Simulation summary

- Ta(110) (clean surface), ordered monolayer of the phosphonic acid C7H9O3P (R-PO(OH)2 → RPO3H* + ½ H2, R = benzyl), 5.21 × 10¹⁴ molecules/cm², 2 per cell: r²SCAN+rVV10 on rev-vdW-DF2 geometries (remark: not checked against measurements) average reaction energy per adsorbate (uncoated surface and gas as reference, negative = favourable) -3.17 eV, WF of the uncoated surface 5.00 eV
- bare (110) surface of RuAl, ordered monolayer of the amine C4H11N (R-NH2 → RNH2*, R = butyl), 3.99 × 10¹⁴ molecules/cm², 1 per cell: optB88-vdW on rev-vdW-DF2 geometries (remark: not checked against measurements; r2SCAN+rVV10's magnetism here may be an artefact) average reaction energy per adsorbate (uncoated surface and gas as reference, negative = favourable) -1.39 eV
- monoclinic HfO2(001) hydroxylated to 7.6 bridging OH nm⁻², ordered monolayer of the aminosilane C16H37NSi (O-H* + R-SiMe2(NMe2) → O-SiMe2R* + HNMe2, R = dodecyl), 2.53 × 10¹⁴ molecules/cm², 2 per cell: rev-vdW-DF2 (remark: not checked against measurements) average reaction energy per adsorbate (uncoated surface and gas as reference, negative = favourable) -1.57 eV, area-normalized reaction energy with respect to the uncoated substrate and the vapor (negative values favorable) -4.0 eV/nm²
- Al(111) (clean surface), ordered monolayer of the amine C6H7N (R-NH2 → RNH2*, R = phenyl), 3.63 × 10¹⁴ molecules/cm², 1 per cell: BEEF-vdW on rev-vdW-DF2 geometries (remark: not checked against measurements; a thicker slab binds a little more weakly) average reaction energy per adsorbate (uncoated surface and gas as reference, negative = favourable) -0.49 eV
- bare monoclinic ZrO2(-111), ordered monolayer of the phosphonic acid C11H25O4P (R-PO(OH)2 → RPO3H* + H*, R = 11-hydroxyundecyl, H* on a surface anion), 4.51 molecules per nm², 2 per cell: rev-vdW-DF2 (remark: not checked against measurements; a proton has passed between the heads, so the equation gives their average form) average reaction energy per adsorbate (uncoated surface and gas as reference, negative = favourable) -3.46 eV, area-normalized reaction energy with respect to the uncoated substrate and the vapor (negative values favorable) -15.6 eV/nm²
- bare Ir(111), ordered monolayer of the alkyne C6H10 (R-C≡CH → RCC* + ½ H2, R = butyl), 4.49 molecules per nm², 2 per cell: r²SCAN+rVV10 on rev-vdW-DF2 geometries (remark: not checked against measurements; a thicker slab probably binds a little more strongly) average reaction energy per adsorbate (uncoated surface and gas as reference, negative = favourable) -2.09 eV
- bare (100) surface of MgO, ordered monolayer of the amine C8H19N (R-NH2 → RNH2*, R = octyl), 3.79 × 10¹⁴ molecules/cm², 1 per cell: r²SCAN+rVV10 on rev-vdW-DF2 geometries (remark: not checked against measurements) average reaction energy per adsorbate (uncoated surface and gas as reference, negative = favourable) -1.28 eV
- bare wurtzite ZnO(10-10), ordered monolayer of the sulfonic acid C4H10O3S (R-SO3H → RSO3* + H*, R = butyl, H* on a surface anion), 2.39 molecules per nm², 2 per cell: rev-vdW-DF2 (remark: not checked against measurements) average reaction energy per adsorbate (uncoated surface and gas as reference, negative = favourable) -2.99 eV, area-normalized reaction energy with respect to the uncoated substrate and the vapor (negative values favorable) -7.1 eV/nm²